DFT results

compound & space group & case & theory & electron conductivity effective mass [m₀] \\
\hline
c-Zr3N4 & No. 220 & carriers: electrons & a thermal average over PBEsol's bands (fitted to HSE06's, with spin-orbit coupling) & 0.41 \\